DFT results

the gas-phase protolysis RuCl2(CO)3 + CH3OH → Ru(CH3O)Cl(CO)3 + HCl
functional: ωB97X-D3(BJ)
first reactant's reacting Ru–Cl bond length: 2.31 Å
Mayer bond order of the first reactant's reacting ruthenium–chlorine bond: 0.95
Hirshfeld charge of Ru in the first reactant: 0.39 e
H–O interatomic distance for the bond undergoing reaction in the second reactant: 0.96 Å
MBO of the reacting H–O bond in reactant 2: 0.98

an intermediate of the gas-phase protolysis RuCl2(CO)3 + N2H4 → Ru(NH2NH)Cl(CO)3 + HCl, singlet, whose only reacting bonds are the old H-N and the new Ru-N
functional: ωB97X-D3(BJ)
scissile Ru–Cl bond distance: 3.89 Å
Ru-Cl Mayer bond order (bond broken by the reaction): 0.00
scissile H–N bond distance: 1.05 Å
H-N Mayer bond order (bond broken by the reaction): 0.83
ruthenium–nitrogen distance for the bond that the reaction forms: 2.07 Å
bond order (Mayer) of the Ru–N bond formed on going from reactants to products: 1.10

complex between the products RuH2(CO)3 and HCl of the gas-phase RuHCl(CO)3 + H2 protolysis, in the singlet electronic state
functional: ωB97X-D3(BJ)
scissile Ru–Cl bond distance: 2.58 Å
Ru-Cl Mayer bond order (bond broken by the reaction): 0.34
length of the H-H bond cleaved in the reaction: 2.78 Å
Mayer index for the H–H bond that undergoes scission: 0.00
ruthenium–hydrogen distance for the bond that the reaction forms: 1.65 Å
bond order (Mayer) of the Ru–H bond formed on going from reactants to products: 0.80